formula	case	functional	remark	IR intensity per cell summed over both in-plane directions [km/mol]
hydroxylated α-cristobalite SiO2(101) (single silanols, 4.9 OH/nm²)	band of the antisymmetric C-H stretch of CH3 bonded to C (2 modes per cell) at the reacting site after the step O-H* + Hf(MeCp)2Me(OMe) → O-Hf(MeCp)Me(OMe)* + MeCpH, 1.6 nm² per periodic cell	DFT-PBEsol	not checked against measurements; the product may have lower forms; rough, from few k-points	11